Cmcm YSi(010) on Pm-3m SrMg(110) was studied in r2SCAN+rVV10, where its work of separation equals 1.05 J m⁻², its shortest film–substrate distance equals 2.71 angstrom and its contact potential difference (CPD) equals -0.430 eV.
Within r2SCAN+rVV10 with HSE06 band edges, SnO₂ (100) (P4₂/mnm) with a KH (100) (Fm-3m) overlayer, coincidence cell 3 is found to have a hole barrier from KH into SnO₂ of 2.75 eV and an electron barrier from SnO₂ into KH of 4.40 eV.
InGaN₂ (010) (Pmc2₁) [wurtzite (10-10)] with a CaZnF₄ (001) (I4₁/a) overlayer was studied in r2SCAN+rVV10 with HSE06 band edges, where its hole barrier from CaZnF₄ into InGaN₂ equals -4.97 eV and its electron barrier from InGaN₂ into CaZnF₄ equals 1.25 eV.
Within r2SCAN+rVV10 with HSE06 band edges, CaCd₂As₂ (0001) (P-3m1) with a KF (100) (Fm-3m) overlayer is found to have a hole barrier from KF into CaCd₂As₂ of -5.02 eV and an electron barrier from CaCd₂As₂ into KF of 2.47 eV.
Within r2SCAN+rVV10 with HSE06 band edges, BiVO₄ (110) (C2/c) with a LiRhO₂ (0001) (R-3m) overlayer, coincidence cell 2 is found to have a hole barrier from LiRhO₂ into BiVO₄ of 1.25 eV and an electron barrier from BiVO₄ into LiRhO₂ of 1.50 eV.
Within r2SCAN+rVV10, Zn₃P₂ (100) (P4₂/nmc) on a ZrOS (110) (P2₁3) substrate is found to have a work of separation of 1.30 J m⁻², a shortest film–substrate distance of 2.05 angstrom and an interface dipole Δ of 0.397 eV.
Within r2SCAN+rVV10, GeAsSe (001) (Pnna) on a CdSe (11-20) (P6₃mc) substrate is found to have a work of separation of 0.225 J m⁻², a shortest film–substrate distance of 3.48 angstrom and an interface dipole Δ of -0.0692 eV.
Within r2SCAN+rVV10 with HSE06 band edges, MgGeAs₂ (100) (I-42d) with an Al₂O₃ (100) (C2/m) overlayer is found to have a hole barrier from Al₂O₃ into MgGeAs₂ of -3.86 eV and an electron barrier from MgGeAs₂ into Al₂O₃ of 1.26 eV.